First-principles data

AgPd2Sc2 (C2/c) | r²SCAN | formation energy per atom: -0.64 eV atom⁻¹
AlBiMnO5 (Pbam) | r²SCAN+U | formation energy per atom: -2.20 eV atom⁻¹
Au4Ca2Ga3Sb (P-4m2) | r²SCAN | formation energy per atom: -0.56 eV atom⁻¹
CaPt9Sr2 (R-3m) | r²SCAN | formation energy per atom: -0.77 eV atom⁻¹
Ba4MgO12Sn3 (Im-3m) | r²SCAN | formation energy per atom: -2.37 eV atom⁻¹
Mn(SO4)2·2H2O (P-1) | r²SCAN+U+rVV10 | formation energy per atom: -1.38 eV atom⁻¹
RbTi2Br6 (C2/m) | r²SCAN+U+rVV10 | formation energy per atom: -1.55 eV atom⁻¹
CoGaGe (Pnma) | r²SCAN | formation energy per atom: -0.07 eV atom⁻¹
CeGe2Ru2 (I4/mmm) | r²SCAN | formation energy per atom: -0.72 eV atom⁻¹
BiCu2O6V (P-1) | r²SCAN | formation energy per atom: -1.54 eV atom⁻¹
Na2Li3AuO4 (C2/m) | r²SCAN | formation energy per atom: -1.49 eV atom⁻¹
CsThSe2 (P63/mmc) | r²SCAN+rVV10 | formation energy per atom: -1.78 eV atom⁻¹